Computed values

Calculations on KMn₅Se₈ in C2/m with DFT (r2SCAN) yield a V_zz at the K nucleus of 1.44 ×10²¹ V/m², an asymmetry parameter of the electric field gradient at K of 0.93, a K quadrupolar coupling constant C_Q (absolute value) of 2.09 MHz and a position of the highest-frequency peak in the potassium NQR spectrum of 1.19 MHz.

Calculations on Na₅CuO₂(OH)₂ in Pnma with DFT (r2SCAN) yield a V_zz at the Cu nucleus of -9.45 ×10²¹ V/m², an asymmetry parameter of the electric field gradient at Cu of 0.06, a Cu quadrupolar coupling constant C_Q (absolute value) of 50.3 MHz, a position of the highest-frequency peak in the copper NQR spectrum of 25.1 MHz, a V_zz at the H nucleus of 4.51 ×10²¹ V/m² and an asymmetry parameter of the electric field gradient at H of 0.01.

Calculations on Sc₂RhGa₃ in Fmmm with DFT (r2SCAN) yield a V_zz at the Rh nucleus of 12.2 ×10²¹ V/m² and an asymmetry parameter of the electric field gradient at Rh of 0.16.

Calculations on YScRh₂ in P4/mmm with DFT (r2SCAN) yield a V_zz at the Y nucleus of 1.96 ×10²¹ V/m², an asymmetry parameter of the electric field gradient at Y of 0.00, a V_zz at the Sc nucleus of -0.84 ×10²¹ V/m², an asymmetry parameter of the electric field gradient at Sc of 0.00, a Sc quadrupolar coupling constant C_Q (absolute value) of 4.47 MHz and a position of the highest-frequency peak in the scandium NQR spectrum of 0.957 MHz.

Calculations on LaCoGe in P4/nmm with DFT (r2SCAN) yield a V_zz at the La nucleus of 4.17 ×10²¹ V/m², an asymmetry parameter of the electric field gradient at La of 0.12, a La quadrupolar coupling constant C_Q (absolute value) of 20.8 MHz, a position of the highest-frequency peak in the lanthanum NQR spectrum of 4.44 MHz, a V_zz at the Co nucleus of -2.46 ×10²¹ V/m² and an asymmetry parameter of the electric field gradient at Co of 0.56.

Calculations on TlCaGeCl5 in C2/c with r²SCAN+rVV10 yield a V_zz at the Ge nucleus of -5.41 ×10²¹ V/m², an asymmetry parameter of the electric field gradient at Ge of 0.22, a Ge quadrupolar coupling constant C_Q (absolute value) of 25.6 MHz and a position of the highest-frequency peak in the germanium NQR spectrum of 4.26 MHz.

Calculations on NpOsPN in P4/nmm with DFT (r2SCAN) yield a V_zz at the P nucleus of -1.73 ×10²¹ V/m², an asymmetry parameter of the electric field gradient at P of 0.00, a V_zz at the N nucleus of 1.18 ×10²¹ V/m², an asymmetry parameter of the electric field gradient at N of 0.00, a N quadrupolar coupling constant C_Q (absolute value) of 0.583 MHz and a position of the highest-frequency peak in the nitrogen NQR spectrum of 0.437 MHz.

With DFT (r2SCAN), we obtain for Mg₈AgZn₂ in C2/m a V_zz at the Ag nucleus of -3.03 ×10²¹ V/m², an asymmetry parameter of the electric field gradient at Ag of 0.57, a V_zz at the Zn nucleus of 1.95 ×10²¹ V/m², an asymmetry parameter of the electric field gradient at Zn of 0.65, a Zn quadrupolar coupling constant C_Q (absolute value) of 5.75 MHz and a position of the highest-frequency peak in the zinc NQR spectrum of 1.61 MHz.